Computed values

Mn3FeRh2As3 in #38 | r²SCAN + SOC | MAE/V: 1.22 MJ/m³ | magnetic anisotropy energy (MAE): 0.25 meV per magnetic atom | μ₀H_K: 3.8 T | κ (magnetic hardness): 1.52 | upper bound on (BH)_max: 132 kJ/m³
pyrite-type ruthenium diselenide | HSE06 + SOC | thermopower of the undoped material at 900 K assuming DOS-proportional scattering: -623 μV/K
Ag2SnF6 in #136 | r²SCAN + SOC (remark: The undoped crystal's own electrons and holes change the coefficient by 10 μV/K or more up to 10¹⁸ per cm³ at 900 K, and the second set's often at heavier doping and lower temperature too. Those values hang on the gap, and on giving electrons and holes the same relaxation time. r2SCAN usually makes a gap too narrow. HSE06 gives these bands a gap of 3.17 eV; The holes are so heavy that they may hop rather than move in bands, which the calculation assumes) | intrinsic Seebeck coefficient at 900 K: -855 μV/K
Gd2TiRuO7 in #227, substitutionally disordered alloy | r2SCAN | net spin magnetic moment per atom: 0.00 μB per atom
tetragonal Si3Ge(112) [diamond structure (110)] on a tetragonal CuAlS2(110) substrate | r²SCAN+rVV10 (remark: not checked against measurements) | valence band discontinuity ΔEv (positive if higher in Si3Ge): 1.00 eV | conduction band discontinuity ΔEc (positive if higher in Si3Ge): -0.79 eV
Na2IrF6 (sodium hexafluoroiridate(IV)) in #136 | r2SCAN | absolute local spin moment on Ir including SOC: 0.13 μB | total spin moment (SOC included): 0.26 μB per formula unit
tetragonal ZnSnAs2(101) on a tetragonal AgGaSe2(101) substrate | r²SCAN+rVV10 with dielectric-dependent hybrid r²SCAN band edges (remark: this method missed its lab check) | valence band discontinuity ΔEv (positive if higher in ZnSnAs2): 0.59 eV | conduction band discontinuity ΔEc (positive if higher in ZnSnAs2): -0.39 eV
YbAuSi in #44, 197Au Mössbauer spectrum | r2SCAN | gold quadrupole splitting Δ: 3.82 mm/s | electric field gradient Vzz at Au: 35.9 ×10²¹ V/m² | Au quadrupolar asymmetry parameter ηQ: 0.12
BiCuOTe (bismuth copper oxytelluride) in #129 | GW (G0W0 from HSE06) | theoretical min. direct gap: 0.79 eV
NiPdI4 in #12 | r²SCAN+U+rVV10 | total magnetic moment per atom: 0.00 μB per atom
Cu2MoTe4 in #121, electrons in the conduction band | HSE06 + SOC | thermopower at 900 K for a doping level of 1e+18 cm⁻³: 104 μV/K | thermopower at 900 K for a doping level of 1e+19 cm⁻³: -424 μV/K | thermopower at 900 K for a doping level of 1e+20 cm⁻³: -369 μV/K | thermopower at 900 K for a doping level of 1e+21 cm⁻³: -190 μV/K
Co2In9 in P21/c | r2SCAN | E_hull: 48 meV/atom